Computed values

RPBE//rev-vdW-DF2 run on an adlayer of AlCl on Cu(111), 0.9 nm² cell (remark: not checked against measurements; at best metastable in rev-vdW-DF2) finished: ΔE_ads per adsorbate (mean, 8.9 nm^-2, negative = exothermic) = -1.68 eV
PBE0-D3(BJ)//ωB97X-D3(BJ) run on gaseous MnH(CO)3⁻, doublet, anion of: tricarbonylhydridomanganese finished: electronic energy of the S = 3/2 state relative to the S = 1/2 state = 0.37 eV
PBEsol (partly with r²SCAN force constants) + T-matrix and Boltzmann transport run on aluminum nitride, point defect Mn_Al, neutral defect with 4 unpaired electrons, concentration 1 × 10²⁰ cm⁻³, T = 300 K, RTA (remark: the same calculation in r2SCAN missed its lab check; leaves out scattering by the defect's spin or reorientation; sensitive to a small gap between the defect's levels) finished: vibrational frequency below which modes carry 50% of the phonon heat flux = 4.1 THz, phonon mean free path Λ corresponding to a normalized cumulative thermal conductivity of 50% = 96 nm
GGA-PBEsol run on wurtzite GaN with In on 8.33% of the cation sites, (0001) film at 0% biaxial strain, one quasi-random Ga44In4N48 cell, single domain (remark: not checked against measurements) finished: C11 = 328 GPa, C12 = 126 GPa, C13 = 93 GPa, C33 = 362 GPa, C44 = 86 GPa
r²SCAN run on α-aluminum oxide [R-3c], point defect Cu_i, lowest-energy configuration for each charge state (remark: not checked against measurements) finished: defect relaxation volume in charge state +2 at E_F = E_VBM = 12.2 Å^3, V_rel (q = +2, E_F = CBM) = 28.1 Å^3
HSE06 on r²SCAN geometries run on Si3Ge (P-4m2) with Al on 12.5% of the Ge sites (1.5×10²¹ cm⁻³), ordered alloy, periodic array of neutral dopants, at the undoped r2SCAN lattice, no spin-orbit coupling (remark: not checked against measurements) finished: hole–dopant coupling strength (RMS matrix element × cell volume, Δk = 0.81 Å⁻¹, 0.34 eV from the VBM) = 93 eV Å³
LC-ωPBE-D3(BJ)/SMD//B3LYP-D4 with no outer waters run on aqueous conversion of [CeF(OH)(H2O)5]⁺ (distorted capped trigonal prismatic, doublet) to [CeF(OH)(H2O)4]⁺ (octahedral, doublet), balanced with H2O(l) (remark: not checked against measurements) finished: ΔG⦵ at 25 °C = -13.2 kJ/mol
r²SCAN+rVV10//rev-vdW-DF2 run on SiF4 adsorbed on Si-terminated NbSi2(10-12) (remark: the same calculation in rev-vdW-DF2 missed its lab check) finished: ΔE_ads (negative for stable adsorption) = -0.26 eV, formation energy relative to HF(g), SiH4(g) and H2(g) = -5.80 eV
GGA-PBEsol run on Mo [Im-3m], interstitial Cl at the 1/2⟨111⟩ 71° mixed dislocation, Burgers vector 1/2⟨111⟩, line along ⟨111⟩, glide plane (110), one defect per 8.1 Å of line finished: distance between Cl and its closest neighboring atom at the core = 2.27 Å, net charge of Cl at the dislocation core from Löwdin population analysis = 0.30 e, separation between the most favourable binding site and the centre of the dislocation core = 1.6 Å, ΔV/V (Voronoi) of its most favorable site in the clean core = 6.3 %
rev-vdW-DF2//r²SCAN+rVV10 run on pristine W(110), reaction Mo(MeCp)(CO)2(NO) → Mo(MeCp)(CO)(NO)* + CO* (Mo(MeCp)(CO)2(NO) = dicarbonyl(methylcyclopentadienyl)(nitrosyl)molybdenum) at a full inhibitor layer of acetic acid (bound by AcOH → C2H3O2* + ½ H2; 7.4 per nm²), less one molecule per cell,, slab cell with a surface area of 1.48 nm² (remark: not checked against measurements; other bonds change too; the inhibitors move aside, over an unknown barrier) finished: reaction energy to the adsorbed products, relative to the separated reactants = 0.14 eV
r²SCAN ΔSCF on r²SCAN+rVV10 geometries run on SiO2(101) (α-cristobalite, single SiOH: 4.9 nm⁻²), C atom (in C3H7ClSi; bonded to 2 H, C and Si) of the adsorbed product of the step O-Si(nPr)Cl2* + H → O-Si(nPr)Cl* + HCl (earlier: Si(nPr)Cl3 binds at O-H and loses Cl as HCl), coverage = 0.61/nm2 (remark: not checked against measurements; the product may have lower forms) finished: core-level C 1s binding-energy shift (relative to C bonded to 2 H, C and Si in gaseous Si(nPr)Cl3) = -0.67 eV, initial-state part of the C 1s shift (relative to C bonded to 2 H, C and Si in gaseous Si(nPr)Cl3) = 0.02 eV, final-state (screening) part of the C 1s shift (relative to C bonded to 2 H, C and Si in gaseous Si(nPr)Cl3) = -0.69 eV
r²SCAN+rVV10 run on AlN with 16.7% cation-site Gd doping in the layered-hexagonal (h-BN-type) phase, layers held planar, pinned to the wurtzite polymorph's (0001) surface mesh, biaxial in-plane strain of 0%, cation disorder from a single Al40Gd8N48 SQS finished: average Bader charge of Al = 2.50 e, average Bader charge of Gd = 1.85 e, average Bader charge of N = -2.40 e
B2GP-PLYP-D3(BJ)//ωB97X-D3(BJ) run on electron-attachment-induced cleavage of vapor-phase CH2FBr into neutral CHFBr and the atomic hydrogen anion (remark: not checked against measurements) finished: thermochemical threshold E_th(0 K) = 3.63 eV
transition-state theory on r²SCAN+rVV10 run on organosilicate glass (SiCOH) with one methyl group to each Si (modelled as Si22C22O33H66), reaction Si-CH3 + H2 → Si-H + CH4 of one molecule with one Si-CH3 bond, at one 1.85 Å bond picked for a low transition state, with the attacked Si bonded to 2 O and 2 C, and the leaving C to 3 H and 1 Si at angles of 111°, 111° and 113° to the bond (remark: not checked against measurements; the glass is a bond-switching model; other bonds change too; no tunnelling or back reaction) finished: log10 prefactor (s⁻¹, incl. ZPE term, 25 °C) = 9.4, decadic logarithm of the rate coefficient in s⁻¹ for a molecule in the site neighbouring the bond at 400 °C = -12.2, log₁₀ k_eff (effective rate per bond in s⁻¹, equilibrium with 1 bar gas, 400 °C) = -15.2, log10 prefactor (s⁻¹, incl. ZPE term, 400 °C) = 9.4, decadic logarithm of the rate coefficient in s⁻¹ for a molecule in the site neighbouring the bond at 900 °C = -3.1, log₁₀ k_eff (effective rate per bond in s⁻¹, equilibrium with 1 bar gas, 900 °C) = -5.9
LDA run on (Sc + P)-doped rutile TiO2 (8-f.u. cell, Ti sites substituted with 1 Sc and 1 P), energetically most favorable arrangement found, stress-free monoclinic cell (Cm), referred to ideal rutile axes with a ≤ b (remark: not checked against measurements; undoped rutile TiO2 comes out much too soft; includes local shifts around the defects) finished: average polar displacement of Ti along a = 0.020 Å, b component of the average Ti polar displacement = 0.020 Å, average polar displacement of Ti along c = 0.030 Å
r²SCAN run on amorphous InGaZnO4 of low density (4.75 g/cm³), Ga atom (bonded to 5 O; 3.21 Å from the defect) at an O vacancy (charge +2; the missing O was bonded to 2 In and 1 Zn; nearest metals In at 2.2 Å, Zn at 2.3 Å, In at 2.4 Å, Ga at 3.2 Å and In at 3.5 Å) (remark: such values missed their lab check; a learned potential made the glass; includes a lasting rearrangement of the glass) finished: NQCC C_Q for Ga-71 = 10.9 MHz, EFG asymmetry parameter η = 0.47
HSE run on an O vacancy with added N near the interface of amorphous HfO2 on amorphous In2O3, 1.0 Å into the amorphous HfO2 from interface 1 (remark: one site in one model; this method missed its lab check) finished: Fermi contact coupling of 14N at the atom carrying the most spin, charge state +2 = 26.3 MHz
HSE06 on r²SCAN geometries run on amorphous In-Ga-Zn oxide (In:Ga:Zn = 2:1:1), O atom (bonded to 1 In and 2 Ga; 2.33 Å from the defect) at an O vacancy holding one H (charge -1; as H on metal; the missing O was bonded to 3 In and 1 Ga; nearest metals In at 1.8 Å, In at 2.4 Å, Ga at 2.6 Å, In at 3.5 Å and In at 3.6 Å) (remark: such values missed their lab check; a learned potential made the glass; it may ionize in a larger cell; metals trap two of the electrons, and in HSE06 such forms are almost never as stable as charge +1; includes a lasting rearrangement of the glass) finished: oxygen-17 quadrupolar coupling C_Q = 3.48 MHz
r²SCAN+rVV10 run on amorphous HfO2 surface bearing 6.7 OH groups per nm², reaction O-H* + Ru(EtCp)(NC4H4) → O-Ru(EtCp)* + pyrrole (Ru(EtCp)(NC4H4) = (ethylcyclopentadienyl)(pyrrolyl)ruthenium), slab cell with a surface area of 1.19 nm² (remark: one patch of a glass that a learned potential made) finished: d_Ru-O (new bond, product state) = 2.10 Å
PBEsol on HSE06 geometries run on sinoite (disilicon dinitride oxide), V_O–V_O, charge -1, spin 1/2, about Cs symmetry, nucleus: N with 3 Si at 1.72 to 1.76 Å, 1.76 Å from the atom with the most spin, mean of 2 alike finished: ¹⁴N Fermi contact hyperfine constant = 13.7 MHz, dipolar hyperfine coupling T of ¹⁴N (A∥ = A_iso + 2T) = 0.84 MHz, quadrupolar coupling constant C_Q for nitrogen-14 = -2.02 MHz, atomic spin population (Voronoi partitioning) = 0.028 electrons
rev-vdW-DF2 run on I in place of one Al atom 5.7 Å below the Al-terminated NiAl(100) surface (remark: this method missed its lab check on pure metals; the clean slab may be magnetic) finished: formation energy of substitutional I on the Al site relative to HI(g) − 1/2 H2(g) and Al(s) = 4.50 eV
LDA run on SrTiO3 crystallized in a perovskite lattice, (001) film at +0.5% biaxial strain, space group Ima2, pseudocubic axes a ≤ b (remark: the same calculation in PBEsol on the r2SCAN+rVV10 structure missed its lab check; its symmetry isn't settled) finished: clamped-ion permittivity ε_∞,a = 6.27, ε^∞_bb = 6.27, clamped-ion dielectric constant in the c direction = 6.33
transition-state theory on HSE06-D3(BJ)//r²SCAN+rVV10 with a ωB97M-V cluster correction run on H-terminated Si(110), reaction H* + H* → H2(g) (recombinative desorption) at two bonded surface atoms (Si-H and Ge-H), lateral cell area of 1.25 nm² (remark: r2SCAN+rVV10 missed its lab check on barriers; a higher saddle may lie on the way; other bonds change too; the surface rearranged as it relaxed) finished: log10 of k in 1/s for the activated step at a temperature of 400 °C = -5.6, log10 of k in 1/s for the activated step at a temperature of 600 °C = -1.1, log10 of k in 1/s for the activated step at a temperature of 800 °C = 1.7, log10 of k in 1/s for the activated step at a temperature of 1000 °C = 3.6
CCSD(T)//ωB97X-D3(BJ) run on gas-phase ion-pair dissociation e⁻ + NiClBr → NiCl⁺ + Br⁻ + e⁻ (remark: not checked against measurements) finished: thermochemical threshold E_th(0 K) = 9.26 eV
RPBE + defect scattering theory run on cubic Mo3Al [Pm-3n], off-center N on Al's site (remark: not checked against measurements) finished: residual resistivity per atomic percent in the dilute limit = 28.7 μΩ cm per at.%
r²SCAN+rVV10//rev-vdW-DF2 run on CH2CH(CH2)O adsorbed on Ir(111) (remark: the same calculation in rev-vdW-DF2 missed its lab check) finished: formation energy relative to CH4(g), H2O(g) and H2(g) = 2.57 eV
HSE06 on r²SCAN geometries run on amorphous mixed oxide of indium, gallium and zinc in the atomic proportions 5:1:3, O atom (bonded to 2 In and 2 Zn; to 3 In and 2 Zn without the defect; 2.62 Å from the defect) at an O vacancy holding two H (charge +2; as one H on metal and a hydroxyl; the missing O was bonded to 3 In and 1 Zn; nearest metals In at 2.0 Å, In at 2.5 Å, In at 2.6 Å, Zn at 2.6 Å and In at 3.6 Å) (remark: such values missed their lab check; a learned potential made the glass) finished: oxygen-17 quadrupolar coupling C_Q = -2.25 MHz
CCSD(T)//ωB97X-D3(BJ) run on gas-phase ion-pair production with cation rearrangement (e⁻ + La(SiH3)3 → La(SiH3)2⁺ + SiH3⁻ + e⁻) (remark: not checked against measurements) finished: thermochemical threshold E_th(0 K) = 6.19 eV
r²SCAN+rVV10 with HSE06 band edges run on GeAsSe [Pnna], interstitial Cu, in the growth that favours it most, with chemical potentials relative to the elements of -0.12 eV for Cu (remark: not converged with the cell's size; a lower state may be missing; not checked against measurements) finished: defect formation energy ΔH_D,q (q = -1, E_F = E_V) = 3.22 eV
r²SCAN+rVV10 run on Ge-alloyed polar Pca2₁ Hf0.5Zr0.5O2 with Ge on 6.25% of cation sites, film orientation (001), 0% biaxial strain, Hf15Zr15Ge2O64 simulation cell, one quasi-random structure finished: crystal volume per cation-sublattice site = 33.44 Å^3, ⟨δ_polar⟩ of the anions from fluorite sites = 0.240 Å, σ_∥ (mean in-plane stress, tensile positive) = 0.1 GPa
PBEsol on HSE06 geometries run on silicon, C_Si–S_Si, charge +1, spin 1/2, about C3v symmetry, nucleus: C with 3 Si at 1.91 Å, part of the defect and with the most spin (remark: sensitive to the k-mesh) finished: atomic spin population (Voronoi partitioning) = 0.191 electrons
HSE06 on r²SCAN+rVV10 geometries run on monoclinic (P21/c) Hf0.5Zr0.5O2 with La on 6.25% of the cation sites and compensating vacancies on 1.56% of the O sites, clamped to the polar phase's (001) plane at -1% biaxial strain, in its own lowest orientation, one quasi-random Hf15Zr15La2O63 cell (remark: not checked against measurements) finished: calculated VBM–CBM gap (counting any defect levels) = 5.08 eV